DFT results

Calculations on the Mo interstitial (Mo<sub>i</sub>) in diamond cubic silicon (charge +1, spin 1/2, about C3v symmetry, nucleus: Si with 4 Si at 2.35 to 2.46 Å and 1 Mo at 2.72 Å, 2.72 Å from the atom with the most spin, mean of 3 alike) with r2SCAN on HSE06 geometries (remark: sensitive to the k-mesh; the isotropic part lacks core polarization) yield an isotropic ²⁹Si hyperfine coupling a of -13.6 MHz and an axial ²⁹Si hyperfine coupling b (A∥ = a + 2b) of -8.44 MHz.